TASK on r2SCAN+rVV10 geometries gives a shorted capacitor of wurtzite Al0.67Sc0.33N (0001) between Pt(111) electrodes (8 cation planes thick, ordered alloy with zigzag chains of the rarer cation, fcc Pt strained to fit the film, abrupt single-domain model, with 2/3 N added for each outermost cation at its top interface, at the bottom electrode) (remark: the same calculation in r2SCAN+rVV10 missed its lab check; an electrode reconstructed; includes any change in the interface's bonding) a switching-induced shift of the electron injection barrier (P away from minus toward the electrode) of -0.34 eV. LAK on r2SCAN geometries predicts that an O atom (bonded to 1 In, 2 Ga and 1 Zn; 3.01 Å from the defect) at interstitial H (charge -1; as H on metal; nearest metals Ga at 1.5 Å, Ga at 2.5 Å, Ga at 2.6 Å, Zn at 3.2 Å and Ga at 3.4 Å) in reduced-density amorphous InGaZnO4 (ρ = 5.53 g cm⁻³) (remark: such values missed their lab check; a learned potential made the glass; usually not the lowest form at this charge; includes a lasting rearrangement of the glass) has a NQCC C_Q for ¹⁷O of 2.76 MHz. RPBE//rev-vdW-DF2 gives MoCl4(g) + 6 SiH2I2(g) → MoSi2(s) + SiCl4(g) + 3 SiI4(g) + 6 H2(g) (remark: this method missed its lab check, putting depositions too far uphill) a ΔE_rxn (electronic) of -3.06 eV, a reaction Gibbs energy at 200 °C with all gaseous species at partial pressures of 1 bar of -3.86 eV, a reaction Gibbs energy at 300 °C with all gaseous species at partial pressures of 1 bar of -3.99 eV and a reaction Gibbs energy at 400 °C with all gaseous species at partial pressures of 1 bar of -4.14 eV. transition-state theory on HSE06-D3(BJ)//r2SCAN+rVV10 gives H2 adsorbed on OH-covered Cu2O(100) (5.6 bridging OH per nm²), a model for native Cu oxide (1.43 nm² surface unit cell) (remark: not checked against measurements) an Arrhenius activation energy for molecular desorption (250 °C) of 0.01 eV, a log10(k_des/s⁻¹) for molecular desorption at 150 °C of 12.1, a log10(k_des/s⁻¹) for molecular desorption at 250 °C of 12.1, a log10(k_des/s⁻¹) for molecular desorption at 350 °C of 12.1 and a log10(k_des/s⁻¹) for molecular desorption at 450 °C of 12.1. LC-ωPBE-D3(BJ)/SMD//B3LYP-D4 gives neutral Si–N hydrolysis of Si(NH2)3-NHSi(OH)3 (Si3N4 cluster model) in water (extra explicit H2O: 3, medium: pure water, mechanism: associative) (remark: this method missed its lab check) a ΔGRC relative to isolated reactants (T = 25 °C) of 3.7 kJ/mol, an activation free energy ΔG‡ from the isolated reactants to TS1 at 25 °C (H transfer with formation of the Si-O bond) of 46.1 kJ/mol, a G_rel of the 1st intermediate (adduct, T = 25 °C, referenced to separated reactants) of -10.5 kJ/mol, a relative Gibbs energy of TS2 (hydrogen transfer, 25 °C, separated reactants as zero) of 30.0 kJ/mol, a relative Gibbs energy of the adduct INT2 (25 °C, separated reactants as zero) of -13.9 kJ/mol and a G(INT3, adduct) − G(separated reactants) at 25 °C of 11.2 kJ/mol. PBE0-D3(BJ)//ωB97X-D3(BJ) predicts that the gas-phase ion-pair formation e⁻ + SiEt2Cl2 → SiEtCl2⁻ + C2H5⁺ + e⁻ (remark: not checked against measurements) has a thermodynamic threshold (T = 0 K) of 9.75 eV. HSE06 on r2SCAN geometries gives an O atom (bonded to 1 Ga and 3 Zn; to 1 Ga and 2 Zn without the defect; 3.81 Å from the defect) at an O vacancy holding one H (charge +1; as H on metal; the missing O was bonded to 1 Ga and 3 Zn; nearest metals Ga at 1.7 Å, Zn at 2.1 Å, Zn at 2.1 Å, Zn at 2.3 Å and Ga at 3.0 Å) in amorphous 1:3:2 indium-gallium-zinc oxide (remark: such values missed their lab check; a learned potential made the glass) a NQCC C_Q for ¹⁷O of -3.81 MHz. RPBE predicts that Cu on Al's site paired with one Al vacancy in CuAl2 (I4/mcm) (remark: not checked against measurements) has a binding energy (positive if bound) for Al vacancy and Cu on Al's site of 0.10 eV. rev-vdW-DF2//r2SCAN+rVV10 predicts that bis(ethylcyclopentadienyl)ruthenium adsorbed on a full inhibitor layer of 3-hexyne (bound by hexyne → C6H9* + ½ H2; 2.7 per nm²), less one molecule per cell, on bare Cu(111) surface (1.48 nm² surface unit cell) (remark: not checked against measurements) has an energy change on adsorption of the intact molecule (negative if bound) of -0.89 eV. PBEsol on r2SCAN+rVV10 geometries gives a SrTiO3–LaAlO3 perovskite superlattice with (111) orientation (2 and 2 cation planes in turn, stress-free, space group R3, pseudocubic axes a ≤ b ≤ c) (remark: this method missed its lab check; functionals give different space groups) an electronic contribution to the permittivity along a of 5.31, an ε∞ (E ∥ b) of 5.31 and a high-frequency relative permittivity parallel to the c axis of 5.31. HSE06 on r2SCAN geometries predicts that a Zn atom (bonded to 4 O; 3.98 Å from the defect) (the higher in coupling of 2 such) at interstitial H (charge +1; as a hydroxyl; nearest metals Zn at 2.3 Å, In at 2.6 Å, In at 2.8 Å, In at 2.9 Å and Zn at 3.2 Å) in a-InZnO (In:Zn = 1:2) (remark: such values missed their lab check; a learned potential made the glass) has a ⁶⁷Zn quadrupole coupling C_Q (eQV_zz/h) of 32.3 MHz. r2SCAN-D4/SMD//B3LYP-D4 predicts that the aqueous cleavage of the Si-Cl bond of Si(OSiH3)(OH)2-Cl (a cluster model of SiO2 with leftover Cl) by water (pure water, 3 explicit water molecules added, direct reaction, no adduct formed) (remark: this method missed its lab check) has a maximum Gibbs energy rise from the reactants or any minimum to a later transition state at 25 °C of 39.5 kJ/mol and a log₁₀(k_TST/s⁻¹) per bond (pure H₂O, 25 °C) of 5.9. r2SCAN+rVV10 gives structurally rearranged fluorine-bearing amorphous Al2O3 with 0.9 oxygen atoms per square nanometer each replaced by 2 F (surface unit cell of 1.11 nm²) (remark: one patch of a glass that a learned potential made) a ΔE_vac vs. the unmodified surface (referenced to the potential deep in the slab) of -0.02 eV. ωB97M-V//r2SCAN+rVV10 predicts that an inhibitor layer of FC6H4NH2 (bound by FC6H4NH2 + OH* → C6H5NF* + H2O) on amorphous SiO2 film surface with an areal OH density of 4.1/nm² (1.45 nm² surface unit cell) (remark: r2SCAN+rVV10 missed its lab check on layers' densities and losses; one patch of a glass that a learned potential made; the slab has a lower form; this layer may not form) has a ΔE per molecule added, θ = 0 → 0.7 nm⁻² of -0.10 eV, a ΔE per molecule added, θ = 0.7 → 1.4 nm⁻² of 0.06 eV, a ΔE per molecule added, θ = 1.4 → 2.1 nm⁻² of -0.03 eV and a ΔE per molecule added, θ = 2.1 → 2.8 nm⁻² of 0.24 eV. DFT-r2SCAN gives an interstitial F atom (F_i) in 4H-silicon carbide (4H polytype, charge -1, C3v symmetry, atom: the defect's F, with 3 Si and 6 C as neighbours) (remark: further local modes may be missing) an on-site force constant along the stiffest axis (all other atoms fixed) of 16.8 eV/Å², an intermediate principal value of the onsite force-constant tensor Φii (all other atoms clamped) of 16.6 eV/Å² and an on-site force constant along the softest direction (all other atoms fixed) of 14.9 eV/Å². PBE0-D3(BJ)//ωB97X-D3(BJ) gives the gas-phase dissociation MoMeF5 → MoMeF4 + F (remark: not checked against measurements) a BDE(0 K) of 3.13 eV.